V atom occupying an W site in amorphous W2C, mean value over the sites sampled / DFT-r2SCAN (remark: not checked against measurements; a learned potential made the glass; sites were chosen for an easy hop of the host's atom) / binding energy with an adjacent tungsten vacancy, positive when binding is favorable -0.09 eV / hopping barrier to a neighbouring vacant W site 0.61 eV / ΔQ relative to W self-diffusion (ΔE_m − E_b, vacancy mechanism, E_b > 0 for attraction) -0.14 eV
Au-for-W substitution in amorphous Ni55W45, mean value over the sites sampled / RPBE on r²SCAN geometries (remark: not checked against measurements; a learned potential made the glass; only 1 site gave a value; sites were chosen for an easy hop of the host's atom) / binding energy with an adjacent tungsten vacancy, positive when binding is favorable 0.31 eV / hopping barrier to a neighbouring vacant W site 0.27 eV
Hf-for-W substitution in amorphous W39Si23N38, mean value over the sites sampled / PBEsol on r²SCAN geometries (remark: not checked against measurements; a learned potential made the glass; sites were chosen for an easy hop of the host's atom) / binding energy with an adjacent tungsten vacancy, positive when binding is favorable -0.06 eV / hopping barrier to a neighbouring vacant W site 0.98 eV / ΔQ relative to W self-diffusion (ΔE_m − E_b, vacancy mechanism, E_b > 0 for attraction) -0.30 eV
B-for-W substitution in amorphous W4N, mean value over the sites sampled / DFT-r2SCAN (remark: not checked against measurements; a learned potential made the glass; some hops don't start from their lowest state; sites were chosen for an easy hop of the host's atom) / binding energy with an adjacent tungsten vacancy, positive when binding is favorable -0.33 eV / hopping barrier to a neighbouring vacant W site 0.68 eV / ΔQ relative to W self-diffusion (ΔE_m − E_b, vacancy mechanism, E_b > 0 for attraction) -0.09 eV
Cu-for-W substitution in amorphous W39Si23N38, mean value over the sites sampled / DFT-r2SCAN (remark: not checked against measurements; a learned potential made the glass; some hops differ from the host atom's; only 2 sites gave a value; sites were chosen for an easy hop of the host's atom) / binding energy with an adjacent tungsten vacancy, positive when binding is favorable 0.47 eV / ΔQ relative to W self-diffusion (ΔE_m − E_b, vacancy mechanism, E_b > 0 for attraction) -1.01 eV
Pd-for-W substitution in amorphous WSi2, mean value over the sites sampled / DFT-r2SCAN (remark: not checked against measurements; a learned potential made the glass; sites were chosen for an easy hop of the host's atom) / binding energy with an adjacent tungsten vacancy, positive when binding is favorable 0.42 eV / hopping barrier to a neighbouring vacant W site 1.14 eV / ΔQ relative to W self-diffusion (ΔE_m − E_b, vacancy mechanism, E_b > 0 for attraction) -1.64 eV